With rev-vdW-DF2, we obtain for atomic P on the TiN(100) surface (1.4 P atoms/nm², most stable site) a maximum displacement of the host atoms of 0.16 Å and an elastic energy of the host crystal of 0.39 eV.
With rev-vdW-DF2, we obtain for Si/Ti-terminated Ti₅Si₃(0001) with F in a subsurface interstitial position (2.1 F atoms/nm², most stable site up to 2.15 Å deep) (remark: not fully relaxed) a maximum displacement of the host atoms of 0.06 Å and an elastic energy of the host crystal of 0.10 eV.
With rev-vdW-DF2, we obtain for the transition state for diffusion of N into the stepped Mo(321) surface (the most weakly bound atom of an adsorbed layer of 10.8 N atoms/nm² (6 per cell), with the others left on the surface, between its most stable site up to 2.15 Å deep and that 2.15 to 4.3 Å deep) (remark: a whole plane shifted sideways, so it may depend on the slab's size) a maximal host-lattice displacement u_max produced jointly by all N atoms in the cell of 0.76 Å and a host-lattice strain energy per cell due to all N atoms of 4.13 eV.
With rev-vdW-DF2, we obtain for the N in-diffusion saddle point at the (0001)-oriented Ti surface (1.9 N atoms/nm², between its most stable site on the surface and that up to 2.15 Å deep) (remark: magnetic, but relaxed without spin) a maximum displacement of the host atoms of 0.54 Å and an elastic energy of the host crystal of 0.81 eV.